First-principles data

Task: estimate the PBEsol+U result for Pb₃SnTi₂O₉ in Cmmm.
Answer: volume 12.8 Å³ per atom